## W (110), bare, reaction SiH2(NEt2)2 → SiH2(NEt2)* + NEt2* (SiH2(NEt2)2 = bis(diethylamino)silane) at a full inhibitor layer of aniline (bound by aniline → C6H6N* + ½ H2; 2.7 per nm²), 1.48 nm² cell
r²SCAN+rVV10 results
remark: not checked against measurements; the inhibitors move aside, over an unknown barrier
transition-state level, with the zero of energy at the separated reactants: 1.34 eV
activation barrier from the adsorbed state: 2.22 eV
ΔE_TS, inhibited minus uninhibited surface, each at its best site: 5.00 eV
ΔE, separated reactants → adsorbed products: 0.86 eV

## clean amorphous HfO₂, reaction [C6H5N]H* + Hf(NMe2)4 → [C6H5N]Hf(NMe2)3* + HNMe2 (Hf(NMe2)4 = tetrakis(dimethylamido)hafnium) at a full inhibitor layer of aniline (bound by aniline → C6H6N* + H*; 1.7 per nm²), 1.19 nm² cell
r²SCAN+rVV10 results
remark: one patch of a glass that a learned potential made
min of the two reacting H-N distances at the TS: 1.28 Å
longer active H-N distance in the transition state: 1.37 Å
min of the two reacting Hf-N distances at the TS: 2.28 Å
longer active Hf-N distance in the transition state: 2.38 Å

## amorphous Si₃N₄ with F and NH surface densities of 4.3 and 4.3 nm⁻², respectively, reaction N-H* + Hf(OtBu)4 → N-Hf(OtBu)3* + tBuOH (Hf(OtBu)4 = tetrakis(tert-butoxo)hafnium), 1.16 nm² cell
r²SCAN+rVV10 results
remark: its edge-sharing tetrahedra may be unusually reactive; one patch of a glass that a learned potential made; the slab has a lower form
length of the Hf-N bond created by the reaction, measured in the product: 2.07 Å

## bare TiN(100), reaction [C6H5S]* + Mo(CO)6 → [C6H5S]Mo(CO)5* + CO at a full inhibitor layer of benzenethiol (bound by PhSH → C6H5S* + ½ H2; 2.8 per nm²), 1.78 nm² cell, gas at 10 Pa
transition-state theory on rev-vdW-DF2//r²SCAN+rVV10 results
remark: not checked against measurements; an unconfirmed saddle; its electronic state is in doubt; the separated products may be too high; with estimated vibrations
log10(r_net / s⁻¹) per site at 150 °C, competing reactions neglected: -11.8
log10(r_net / s⁻¹) per site at 250 °C, competing reactions neglected: -9.9
log10(r_net / s⁻¹) per site at 350 °C, competing reactions neglected: -8.6

## amorphous SiO₂ surface bearing 4.1 OH groups per nm², reaction [C6H5O]* + Ru(tmm)(CO)3 → [C6H5O]Ru(tmm)(CO)2* + CO (Ru(tmm)(CO)3 = tricarbonyl(trimethylenemethane)ruthenium) at a full inhibitor layer of phenol (bound by phenol + OH* → C6H5O* + H2O; 4.1 per nm²), 1.45 nm² cell, gas at 10 Pa
transition-state theory on HSE06-D3(BJ)//r²SCAN+rVV10 results
remark: not checked against measurements; from a constrained structure, not a true saddle; one patch of a glass that a learned potential made; the final products' energy is unknown; the slab has a lower form; with estimated vibrations
log10(r_net / s⁻¹) per site at 150 °C, competing reactions neglected: -52.9
log10(r_net / s⁻¹) per site at 250 °C, competing reactions neglected: -43.1
log10(r_net / s⁻¹) per site at 350 °C, competing reactions neglected: -36.4

## Ru (0001), bare, reaction Ru(tmm)(CO)3 → C7H5O3Ru* + H* (by C-H scission; Ru(tmm)(CO)3 = tricarbonyl(trimethylenemethane)ruthenium) at a full inhibitor layer of FC6H4NH2 (bound by FC6H4NH2 → C6H5NF* + ½ H2; 2.5 per nm²), less one molecule per cell,, 1.57 nm² cell, gas at 10 Pa
transition-state theory on rev-vdW-DF2//r²SCAN+rVV10 results
remark: not checked against measurements; from a constrained structure, not a true saddle; the rate leaves out the wait in a deeper state, so may be far too fast; the top may be a constrained point on the way into the layer; with estimated vibrations
log10(k/s⁻¹) from the adsorbed state at 250 °C: 7.4

## Cu (100), bare, reaction [C4H9S]* + MoCl5 → Cl* + [C4H9S]MoCl4 at a full inhibitor layer of butanethiol (bound by BuSH → C4H9S* + ½ H2; 5.9 per nm²), 1.01 nm² cell
optB88-vdW//r²SCAN+rVV10 results
remark: not checked against measurements; a lower path may exist; an inhibitor lifts off the surface, over an unknown barrier; from a constrained structure, not a true saddle; includes a rearrangement of the surface; other bonds change too; the top may be a constrained point on the way into the layer
transition-state level, with the zero of energy at the separated reactants: 0.73 eV